- monoclinic CoThI<sub>4</sub>Br<sub>2</sub> (C2): r2SCAN+U mass per unit volume 4.82 g cm⁻³, ΔE vs. competing phases 36 meV/atom
- monoclinic MnSbF<sub>8</sub> (C2): r2SCANh largest site-resolved magnetic moment 3.12 μ_B, μ_0M_s 0.00 T, energy gain of the FM state over the most stable alternative spin configuration -1 meV per magnetic atom
- monoclinic BaSrTh<sub>2</sub>O<sub>6</sub> (P2<sub>1</sub>/m): r2SCAN meta-GGA mean atomic volume 17.6 Å³/atom
- hexagonal CsNiF<sub>3</sub> (P6<sub>3</sub>/mmc): r2SCAN+rVV10 formation energy from the elements -2.62 eV atom⁻¹
- Cr3Si-type V<sub>3</sub>As: GGA-PBE mean atomic volume 13.2 Å³/atom
- trigonal Al<sub>2</sub>SiCN<sub>2</sub> (P3m1): r2SCAN meta-GGA mean atomic volume 10.4 Å³/atom
- YCo2Ge2 (I4/mmm): GGA-PBE computed VBM–CBM gap 0.00 eV
- orthorhombic AuCl (Cmme): HSE06 hybrid DFT computed E<sub>g</sub>^dir 3.14 eV
- triclinic Li<sub>3</sub>NiF<sub>6</sub> (P1): r2SCAN+U formation energy from the elements -2.67 eV atom⁻¹
- rhombohedral RhPt<sub>8</sub>B (R3m): r2SCAN meta-GGA magnetic moment per atom 0.14 μB/atom
- trigonal Na<sub>3</sub>Cr<sub>2</sub>H<sub>9</sub> (P-3m1): r2SCAN meta-GGA mean atomic volume 10.4 Å³/atom
- cryolite-type Na3GdCl6 (P21/c): GGA-PBE computed VBM–CBM gap 2.82 eV
- monoclinic LiAgRuF<sub>6</sub> (C2/c): r2SCAN meta-GGA formation energy from the elements -2.11 eV atom⁻¹
- hexagonal perovskite RbMgH<sub>3</sub> (P6<sub>3</sub>/mmc): HSE06 hybrid DFT computed E<sub>g</sub>^dir 4.03 eV
- xenotime YPO4 (I41/amd): HSE06 hybrid DFT formation energy from the elements -3.19 eV atom⁻¹
- tetragonal Ce<sub>6</sub>GdTh (I4mm): r2SCAN meta-GGA computed VBM–CBM gap 0.00 eV
- triclinic ZnThWO<sub>6</sub> (P-1): r2SCAN meta-GGA magnetic moment per atom 0.00 μB/atom
- cubic Fe<sub>4</sub>HgSb<sub>12</sub> (Im-3): r2SCAN meta-GGA mass per unit volume 7.89 g cm⁻³, ΔE vs. competing phases 54 meV/atom, cohesive energy (E<sub>coh</sub>) 2.87 eV atom⁻¹, density of states at the Fermi level 0.25 per eV per atom
- trigonal ZrTa<sub>2</sub>ReOs<sub>2</sub> (P-3m1): r2SCAN meta-GGA mass per unit volume 17.13 g cm⁻³, cohesive energy (E<sub>coh</sub>) 8.02 eV atom⁻¹, density of states at the Fermi level 0.374 per eV per atom
- tetragonal Be(BF<sub>4</sub>)<sub>2</sub> (P4/ncc): r2SCAN meta-GGA mean atomic volume 12.5 Å³/atom
- rhombohedral Nb<sub>7</sub>Cu (R-3m): r2SCAN meta-GGA mass per unit volume 8.54 g cm⁻³, ΔE vs. competing phases 92 meV/atom, cohesive energy (E<sub>coh</sub>) 6.03 eV atom⁻¹, density of states at the Fermi level 1.07 per eV per atom
- Cs2NaTlF6 (Fm-3m): HSEsol mean atomic volume 17.8 Å³/atom
- orthorhombic MgNiSi (Imma), spin polarisation off: r2SCAN meta-GGA mean atomic volume 13.3 Å³/atom
- monoclinic IrSCl<sub>3</sub> (P2<sub>1</sub>): HSE06 hybrid DFT computed VBM–CBM gap 3.18 eV